At the r2SCAN level, Mo at the Al position in AlN (charge state -1, 4 unpaired electrons) (remark: rough, as an atom is too loosely held to be harmonic) shows a Mo–N stretching force constant for the nearest N atom of 10.5 eV/Å², a Mo–N stretching force constant for the 2nd nearest N atom of 10.4 eV/Å² and a spring constant for stretching between molybdenum and the 3rd to 4th closest nitrogen atoms of 6.0 eV/Å².